Simulation summary

ωB97M-V//r2SCAN+rVV10 predicts that atomic O adsorbed on amorphous SiO2 with 2.1 OSiMe3 and 2.1 OH per nm² (coverage 0.69 per nm², reacted: CH3O (with CH3 from the surface, on Si)) (remark: not checked against measurements; one small patch, and a learned potential made the glass; the surface is metastable, as it has a lower form; other products may be lower) has a reactive adsorption energy from the gas (negative if exothermic) of -5.37 eV.
RPBE//rev-vdW-DF2 gives the decomposition of surface-bound Al(CH3)2Cl2 to surface-bound Al(CH3)Cl2 and CH3 on aluminum-terminated Al3Ta(110) (remark: a lower path, on which other bonds change too, may exist) an E_TS − E_IS, with the adsorbed reactant as initial state of 1.01 eV.
r2SCAN ΔSCF on r2SCAN+rVV10 geometries predicts that a C atom (bonded to 3 H and N, and to Ru of the surface; one of 2 alike) of intact adsorbed Sn(NMe2)4 on bare RuAl(110) (coverage 1.00 per nm²) (remark: not checked against measurements; partly dissociated, with a bond stretched by over 18%; at best metastable, as a reacted form is lower) has a C 1s BE shift vs. C bonded to 3 H and N in Sn(NMe2)4(g) (WF of adsorbate-free surface added) of -1.01 eV, a ΔE_B(C 1s), initial-state part (vs. C bound to 3 H and N in gas-phase Sn(NMe2)4, adsorbate-free surface WF added) of 1.75 eV and a final-state (screening) part of the C 1s shift (relative to C bonded to 3 H and N in gaseous Sn(NMe2)4, after adding the adsorbate-free surface's work function) of -2.76 eV.
CCSD(T)//PBE0-D3(BJ) predicts that the gas-phase reaction BHEt2 → BHEt + Et (remark: not checked against measurements) has a BDE_298 of 418.0 kJ mol⁻¹.
optB88-vdW//r2SCAN+rVV10 predicts that the reaction Hf(OiPr)4 → C12H27HfO4* + H* (by C-H scission; Hf(OiPr)4 = tetraisopropoxohafnium) on bare Ru(0001) (1.57 nm² cell) (remark: r2SCAN+rVV10 missed its lab check on barriers) has an E_TS − E_IS, with the adsorbed state as initial state (IS) of 0.77 eV and a ΔE_TS (vs. separated reactants) of -2.13 eV.
RPBE gives a Σ9 (114)[1-10] symmetric tilt bicrystal of bcc W with interstitial O at the grain boundary (1 O atom per 0.21 nm² of GB, loaded normal to the GB at 0 K, lateral dimensions fixed, 34-site bicrystal, minimum width 4.5 Å, GB spacing 13 Å, strain relative to the clean bicrystal length, tension positive) a normal traction at 0% strain of -6.7 GPa, a normal traction at 3% strain of 5.8 GPa, a normal traction at 6% strain of 15.6 GPa, a normal traction at 9% strain of 20.0 GPa, a normal traction at 12% strain of 23.1 GPa and a normal traction at 13.5% strain of 24.2 GPa.
LDA gives wurtzite-structure Ga0.75Sc0.25N with 16.7% of its cation sites occupied by B (0 GPa, one Ga28Sc12B8N48 quasirandom supercell, spatially uniform +P to −P switching through P6_3/mmc) (remark: the same calculation in r2SCAN+rVV10 missed its lab check; real films switch at far lower fields) a theoretical intrinsic coercivity from the steepest slope of the polarization-reversal path, forward of 29.0 MV/cm and a backward intrinsic coercive field (maximum-slope estimate from the switching path) of 25.9 MV/cm.
optB88-vdW//rev-vdW-DF2 predicts that adsorbed Ta(NH2)(HF)F on ε-TaN(10-11) (N termination) (remark: the same calculation in rev-vdW-DF2 missed its lab check) has a formation energy relative to Ta(s), HF(g), NH3(g) and H2(g) of -3.88 eV.